{"formula": "titanium monosilicide", "sg": "Pnma", "case": "vacancy-mediated Cr diffusion, on Ti's site, paired with a vacancy of Ti, axes b < c < a", "xc": "optB86b-vdW on r2SCAN geometries", "remark": "not checked against measurements; activation energies built on it missed their lab check", "diffusion barrier along [010] [eV]": 3.10, "upper-bound activation energy for migration in three dimensions [eV]": 3.58, "highest transition-state energy among the impurity hops, referenced to the ground-state impurity–vacancy complex [eV]": 2.70}